With r²SCAN, we obtain for Li7Cu6O12 in P-1, #2 a spin polarisation of current of 99 %.